Formula  Case  Functional  Remark  Ionic polarization calculated from formal charges [μC/cm²]
Sn-doped rutile TiO$_{2}$ (1 Sn replacing Ti in 8 formula units)  (110) film clamped to the lattice of IrO2, space group P1, the ideal rutile cell's axes a ≤ b  r²SCAN+rVV10  not checked against measurements; the cell is polar, so this may be a frozen ferroelectric's response; undoped rutile TiO2 comes out much too soft; includes local shifts around the defects  14.8